Simulation summary

## Ge2NbTi2 in P4/mbm
r2SCAN results
average partial charge on titanium by Bader partitioning: 1.22 e
average partial charge on niobium by Bader partitioning: 0.36 e
average partial charge on germanium by Bader partitioning: -1.40 e